DFT results

formula, system, functional, remark, C_Q(¹⁷O) [MHz]
amorphous Ga2O3, "O atom (bonded to 3 Ga; 3.16 Å from the defect) at an O vacancy holding two H (charge +2; as one H on metal and a hydroxyl; the missing O was bonded to 4 Ga; nearest metals Ga at 1.8 Å, Ga at 2.1 Å, Ga at 2.2 Å, Ga at 2.4 Å and Ga at 3.3 Å)", LAK on r2SCAN geometries, such values missed their lab check; a learned potential made the glass, 5.41